Calculated properties

DFT (r2SCAN) run on Si vacancy near the interface of nitrided SiO2 on 4H-SiC(11-20), distance 2.2 Å from interface 1 into 4H-SiC (remark: one site in one model; shallow levels aren't counted; a nearby site is lower; a lower state of another sort isn't counted; the defect moves or rebonds away from this site; includes a wider rearrangement of the stack; a broken-symmetry spin state) finished: favoured charge state with the Fermi energy at the 4H-SiC VBM = 2 e, thermodynamically stable charge state with the Fermi level at the 4H-SiC CBM = -3 e